DFT results

An ordered alloy with Mg substituting for 1 of 16 Ge atoms in Ge (space group No. 227) (neutral Ge₁₅Mg supercell, space group F4̄3m, (111)[112̄] shear, all other stress components relaxed) was studied in DFT (r2SCAN), where its distance between the Ge-Ge neighbours that the load stretches most (at 0% shear strain) equals 2.450 Å, its distance between the Ge-Ge neighbours that the load stretches most (at 1.4% shear strain) equals 2.456 Å, its distance between the Ge-Ge neighbours that the load stretches most (at 3.5% shear strain) equals 2.462 Å, its distance between the Ge-Ge neighbours that the load stretches most (at 7% shear strain) equals 2.473 Å, its distance between the Ge-Ge neighbours that the load stretches most (at 10.5% shear strain) equals 2.485 Å and its distance between the Ge-Ge neighbours that the load stretches most (at 14% shear strain) equals 2.499 Å.